{"formula": "GaAs1−xPx (x = 0.0625)/InxAl1−xAs (x = 0.0625), pseudomorphic on In0.0625Al0.9375As(001)", "xc": "HSE06 with spin–orbit coupling", "electron barrier from the first layer into the second layer [eV]": 0.184, "hole barrier from the first layer into the second layer [eV]": 0.540, "calculated Eg(first layer) [eV]": 1.249, "calculated Eg(second layer) [eV]": 1.973}
{"formula": "Al0.125Ga0.875As0.5625P0.4375/In0.625Ga0.375As0.25P0.75, pseudomorphic on GaAs(001)", "xc": "HSE06 with spin–orbit coupling", "electron barrier from the first layer into the second layer [eV]": -0.382, "hole barrier from the first layer into the second layer [eV]": 0.033, "calculated Eg(first layer) [eV]": 1.780, "calculated Eg(second layer) [eV]": 1.430}
{"formula": "HgxCd1−xS (x = 0.125)/CdxMg1−xS (x = 0.75), pseudomorphic on Hg0.125Cd0.875S(001)", "xc": "HSE06 with spin–orbit coupling", "electron barrier from the first layer into the second layer [eV]": 0.481, "hole barrier from the first layer into the second layer [eV]": 0.222, "calculated Eg(first layer) [eV]": 1.848, "calculated Eg(second layer) [eV]": 2.552}
{"formula": "InAs0.0625P0.9375/InAs0.1875P0.8125 on AlAs0.5Sb0.5(001)", "xc": "HSE06 with spin–orbit coupling", "electron barrier from the first layer into the second layer [eV]": -0.057, "hole barrier from the first layer into the second layer [eV]": -0.063, "calculated Eg(first layer) [eV]": 1.279, "calculated Eg(second layer) [eV]": 1.159}
{"formula": "In0.3125Ga0.6875P/In0.4375Al0.125Ga0.4375P on GaAs(110)", "xc": "HSE06 with spin–orbit coupling", "electron barrier from the first layer into the second layer [eV]": 0.090, "hole barrier from the first layer into the second layer [eV]": 0.106, "calculated Eg(first layer) [eV]": 1.924, "calculated Eg(second layer) [eV]": 2.121}
{"formula": "Zn0.375Cd0.3125Mg0.3125Se/Zn0.0625Cd0.3125Mg0.625Se, pseudomorphic on InP(001)", "xc": "HSE06 with spin–orbit coupling", "electron barrier from the first layer into the second layer [eV]": 0.153, "hole barrier from the first layer into the second layer [eV]": 0.201, "calculated Eg(first layer) [eV]": 2.276, "calculated Eg(second layer) [eV]": 2.630}
{"formula": "AlxGa1−xSb (x = 0.9375)/InxGa1−xSb (x = 0.1875), pseudomorphic on Al0.9375Ga0.0625Sb(001)", "xc": "HSE06 with spin–orbit coupling", "electron barrier from the first layer into the second layer [eV]": -0.639, "hole barrier from the first layer into the second layer [eV]": -0.473, "calculated Eg(first layer) [eV]": 1.503, "calculated Eg(second layer) [eV]": 0.392}
{"formula": "GaAs/AlAs1−xSbx (x = 0.0625), pseudomorphic on GaAs(001)", "xc": "HSE06 with spin–orbit coupling", "electron barrier from the first layer into the second layer [eV]": 0.056, "hole barrier from the first layer into the second layer [eV]": 0.418, "calculated Eg(first layer) [eV]": 1.304, "calculated Eg(second layer) [eV]": 1.778}